Simulation summary

The (100) surface of Y4RhSe3 (I-43m) was studied in r2SCAN meta-GGA, where its electron work function equals 3.14 eV.
Within r²SCAN+rVV10, the cesium copper magnesium telluride CsCuMgTe2 (I-4m2) is found to have a ΔHf of -0.90 eV atom⁻¹.
Within r2SCAN meta-GGA, spinel Al2CdO4 is found to have a volume per atom of 10.5 A^3/atom.
Sn14Co32Fe13Li3P2 (P-4m2) was studied in r2SCAN meta-GGA, where its shear modulus equals 85 GPa and its E equals 220 GPa.